Calculated properties

formula & symmetry & system & theory & remark & result \\
\hline
rhombohedral GaInZnO$_4$ & R3m, No. 160 & $\mathrm{Si_{Ga}}$, ordered model, charge +1, no free-carrier scattering, 1e20 defects/cm³, averaged over directions & r2SCAN + T-matrix and Boltzmann transport & this method missed its lab check on dopants that give free carriers; the defect's scattering is probably a little low; the real, disordered material conducts heat much less well; probably a little high, from the phonon mesh & relative decrease in lattice thermal conductivity κ$_L$ at room temperature 5.3 %; increase in inverse thermal conductivity at room temperature 2.3 m K/kW \\
c-In$_2$O$_3$ & - & $\mathrm{Ti_{In}}$–$\mathrm{O_{i}}$ center, charge 0, spin 1/2, on the In site with 6 O at a mean 2.19 Å, about C1 symmetry, nucleus: O with 1 Ti at 2.10 Å, 3 In at 2.12 to 2.23 Å and 1 O at 2.40 Å, 2.4 Å from the atom with the most spin & r2SCAN on HSE06 geometries & this charge is never the stable one & integrated spin magnetization in the atom's Voronoi volume 0.037 electrons \\